Simulation summary

r2SCAN meta-GGA run on HfTi6Mn2 (space group C2/m), face: (2 0 3) finished: surface energy of the lowest termination of (203) = 2.22 J/m²